Simulation summary

Calculations on aluminum diffusion along the CSL heterointerface of Rh(111) and β-phase Si$_3$N$_4$(0001) (25:3 surface unit cells, twist angle 30°, in-plane strain in Si$_3$N$_4$ of 2% and 2%) with DFT-PBEsol (remark: the same calculation in r2SCAN missed its lab check; an idealized interface) yield a migration barrier of the pair of substitutional Al and a vacancy on Rh sites (along [-101]) of 1.94 eV, a migration barrier of the pair of substitutional Al and a vacancy on Rh sites (along [1-21]) of 1.94 eV, a migration barrier of the Al interstitial or interstitialcy (along [-101]) of 2.23 eV and a migration barrier of the Al interstitial or interstitialcy (along [1-21]) of 2.23 eV.